First-principles data

r²SCAN gives tetragonal Tl2FeF5 (P4/mmm) a largest atomic moment of 3.95 μB, a magnetisation of 0.00 T and a lead of parallel spins over the best other order of -69 meV per magnetic atom.
r²SCAN gives CrTiNbSe4 (Cm) a largest atomic moment of 3.20 μB, a magnetisation of 0.00 T, a size of the spin polarisation at Fermi level of 0.00 % and a lead of parallel spins over the best other order of -5 meV per magnetic atom.
r²SCAN predicts that tetragonal Mg2MnPd6 (P42/mnm) (remark: the magnetic order is undecided) has a largest atomic moment of 4.05 μB, a magnetisation of 0.39 T, a size of the spin polarisation at Fermi level of 7 % and a lead of parallel spins over the best other order of 2 meV per magnetic atom.
r²SCAN+U predicts that tetragonal HfV2O6 (P42/mnm) has a largest atomic moment of 0.84 μB, a magnetisation of 0.24 T and a lead of parallel spins over the best other order of 11 meV per magnetic atom.
r²SCAN predicts that Heusler GdAg2In has a largest atomic moment of 7.13 μB, a magnetisation of 0.00 T, a size of the spin polarisation at Fermi level of 0.00 % and a lead of parallel spins over the best other order of -14 meV per magnetic atom.
r²SCAN+U gives tetragonal Bi2NiO6 (P42/mnm) a largest atomic moment of 1.69 μB, a magnetisation of 0.00 T and a lead of parallel spins over the best other order of -12 meV per magnetic atom.
r²SCAN predicts that monoclinic Ti2FeSi2 (C2/m) has a largest atomic moment of 1.06 μB, a magnetisation of 0.00 T, a size of the spin polarisation at Fermi level of 0.00 % and a lead of parallel spins over the best other order of -19 meV per magnetic atom.
r²SCAN predicts that triclinic V2O3F3 (P1) has a largest atomic moment of 0.44 μB, a magnetisation of 0.00 T and a lead of parallel spins over the best other order of -8 meV per magnetic atom.